DFT results

Q: What does r2SCAN+U give for Fe3OF5 in P21?
A: The average volume of iron atoms by Bader partitioning is 9.2 Å³, the average volume of oxygen atoms by Bader partitioning is 14.2 Å³ and the average volume of fluorine atoms by Bader partitioning is 12.9 Å³.

Task: estimate the DFT (r2SCAN) result for Hf4AuSiC2 in P-6m2.
Answer: average volume of hafnium atoms by Bader partitioning 12.9 Å³, average volume of gold atoms by Bader partitioning 25.6 Å³, average volume of silicon atoms by Bader partitioning 22.5 Å³ and average volume of carbon atoms by Bader partitioning 13.9 Å³

Q: What does r2SCAN+rVV10 give for AsN2Se2 in C2/m?
A: The average volume of arsenic atoms by Bader partitioning is 15.4 Å³, the average volume of nitrogen atoms by Bader partitioning is 18.4 Å³ and the average volume of selenium atoms by Bader partitioning is 29.7 Å³.

Task: estimate the DFT (r2SCAN) result for cubic MnCuAuZn in #216.
Answer: average volume of manganese atoms by Bader partitioning 11.9 Å³, average volume of copper atoms by Bader partitioning 12.6 Å³, average volume of gold atoms by Bader partitioning 20.4 Å³ and average volume of zinc atoms by Bader partitioning 12.3 Å³

Q: What does DFT (r2SCAN) give for hexagonal Ca5P3F in #193?
A: The average volume of calcium atoms by Bader partitioning is 13.8 Å³, the average volume of phosphorus atoms by Bader partitioning is 35.8 Å³ and the average volume of fluorine atoms by Bader partitioning is 14.9 Å³.

Task: estimate the r2SCAN+U result for monoclinic Cs2NaCrO4 in #4.
Answer: average volume of cesium atoms by Bader partitioning 33.5 Å³, average volume of sodium atoms by Bader partitioning 8.5 Å³, average volume of chromium atoms by Bader partitioning 7.6 Å³ and average volume of oxygen atoms by Bader partitioning 17.6 Å³

Task: estimate the DFT (r2SCAN) result for monoclinic Sc4CoPt in #15.
Answer: average volume of scandium atoms by Bader partitioning 13.7 Å³, average volume of cobalt atoms by Bader partitioning 25.6 Å³ and average volume of platinum atoms by Bader partitioning 39.1 Å³

Q: What does r2SCAN+rVV10 give for triclinic TlIBr5 in #2?
A: The average volume of thallium atoms by Bader partitioning is 22.4 Å³, the average volume of iodine atoms by Bader partitioning is 37.5 Å³ and the average volume of bromine atoms by Bader partitioning is 37.9 Å³.

Q: What does r2SCAN+rVV10 give for monoclinic CH7N7O4 in #7?
A: The average volume of carbon atoms by Bader partitioning is 3.9 Å³, the average volume of hydrogen atoms by Bader partitioning is 2.9 Å³, the average volume of oxygen atoms by Bader partitioning is 15.3 Å³ and the average volume of nitrogen atoms by Bader partitioning is 11.5 Å³.

Task: estimate the r2SCAN+rVV10 result for rhombohedral La2SnTe in #166.
Answer: average volume of lanthanum atoms by Bader partitioning 25.2 Å³, average volume of tin atoms by Bader partitioning 45.0 Å³ and average volume of tellurium atoms by Bader partitioning 44.7 Å³

Q: What does DFT (r2SCAN) give for rhombohedral PbCdS2 in #166?
A: The average volume of lead atoms by Bader partitioning is 23.7 Å³, the average volume of cadmium atoms by Bader partitioning is 17.3 Å³ and the average volume of sulfur atoms by Bader partitioning is 26.1 Å³.

Task: estimate the DFT (r2SCAN) result for tetragonal Ni5AuAl4 in #123.
Answer: average volume of nickel atoms by Bader partitioning 16.3 Å³, average volume of gold atoms by Bader partitioning 17.5 Å³ and average volume of aluminum atoms by Bader partitioning 5.7 Å³

Task: estimate the DFT (r2SCAN) result for tetragonal LaNiSb2 in #139.
Answer: average volume of lanthanum atoms by Bader partitioning 22.7 Å³, average volume of nickel atoms by Bader partitioning 14.7 Å³ and average volume of antimony atoms by Bader partitioning 30.6 Å³

Q: What does r2SCAN+rVV10 give for Zr2SiAsTe2 in P-4m2?
A: The average volume of zirconium atoms by Bader partitioning is 14.7 Å³, the average volume of silicon atoms by Bader partitioning is 18.0 Å³, the average volume of arsenic atoms by Bader partitioning is 20.9 Å³ and the average volume of tellurium atoms by Bader partitioning is 35.8 Å³.

Q: What does DFT (r2SCAN) give for cubic Ca2OsH6 in #225?
A: The average volume of calcium atoms by Bader partitioning is 13.0 Å³, the average volume of osmium atoms by Bader partitioning is 19.0 Å³ and the average volume of hydrogen atoms by Bader partitioning is 8.1 Å³.

Q: What does DFT (r2SCAN) give for tetragonal TiNb2V in #123?
A: The average volume of titanium atoms by Bader partitioning is 12.6 Å³, the average volume of niobium atoms by Bader partitioning is 20.5 Å³ and the average volume of vanadium atoms by Bader partitioning is 14.0 Å³.

Task: estimate the DFT (r2SCAN) result for monoclinic Sr3CuAu3 in #12.
Answer: average volume of strontium atoms by Bader partitioning 20.6 Å³, average volume of copper atoms by Bader partitioning 20.9 Å³ and average volume of gold atoms by Bader partitioning 35.7 Å³

Task: estimate the DFT (r2SCAN) result for LaAg2BiO2S2 in P4mm.
Answer: average volume of silver atoms by Bader partitioning 17.9 Å³, average volume of lanthanum atoms by Bader partitioning 19.0 Å³, average volume of bismuth atoms by Bader partitioning 19.3 Å³, average volume of oxygen atoms by Bader partitioning 12.7 Å³ and average volume of sulfur atoms by Bader partitioning 23.7 Å³

Q: What does DFT (r2SCAN) give for trigonal Ba3AgTe2O9 in #164?
A: The average volume of silver atoms by Bader partitioning is 15.3 Å³, the average volume of barium atoms by Bader partitioning is 23.2 Å³, the average volume of tellurium atoms by Bader partitioning is 10.1 Å³ and the average volume of oxygen atoms by Bader partitioning is 13.5 Å³.

Task: estimate the r2SCAN+rVV10 result for monoclinic SrCa5Bi6 in #10.
Answer: average volume of strontium atoms by Bader partitioning 20.9 Å³, average volume of calcium atoms by Bader partitioning 15.8 Å³ and average volume of bismuth atoms by Bader partitioning 45.6 Å³

Task: estimate the r2SCAN+U+rVV10 result for Ca3VI8 in R-3m.
Answer: average volume of calcium atoms by Bader partitioning 14.4 Å³, average volume of vanadium atoms by Bader partitioning 14.0 Å³ and average volume of iodine atoms by Bader partitioning 50.0 Å³

Task: estimate the DFT (r2SCAN) result for tetragonal Zr5Mn4Ir in #123.
Answer: average volume of zirconium atoms by Bader partitioning 16.9 Å³, average volume of manganese atoms by Bader partitioning 19.7 Å³ and average volume of iridium atoms by Bader partitioning 22.9 Å³

Task: estimate the DFT (r2SCAN) result for orthorhombic Hf3MoZn2 in #65.
Answer: average volume of hafnium atoms by Bader partitioning 15.8 Å³, average volume of molybdenum atoms by Bader partitioning 22.7 Å³ and average volume of zinc atoms by Bader partitioning 19.1 Å³

Task: estimate the DFT (r2SCAN) result for orthorhombic La5Si2C2 in #55.
Answer: average volume of lanthanum atoms by Bader partitioning 25.3 Å³, average volume of silicon atoms by Bader partitioning 35.2 Å³ and average volume of carbon atoms by Bader partitioning 16.1 Å³